Simulation summary

[r2SCAN+rVV10] otherwise H-covered Si(110), band of the Si-H stretch of SiH bonded to three Si (4 modes per cell) at the reacting site after the step SnCl4(g) → SnCl3* + Cl* (at two bonded surface atoms (bare Si and bare Si)), 1.3 nm² cell (remark: not checked against measurements; the product may have lower forms): infrared intensity per cell for polarization perpendicular to the surface = 13 km/mol
[r2SCAN] Si3Ge (P-4m2) with Te on 1.04% of the Si sites (3.8×10²⁰ cm⁻³), ordered alloy, periodic array of neutral dopants, site beside 2 Si and 2 Ge, at the undoped r2SCAN lattice, site symmetry mm2, no spin-orbit coupling (remark: the same calculation in HSE06 missed its lab check; another form is close in energy, and other methods may prefer it): optical effective mass m*_opt from rigidly filling the undoped host's conduction band with as many electrons = 0.444 m_0, bare plasma energy for the same number of electrons in the rigid bands of the undoped host = 1.53 eV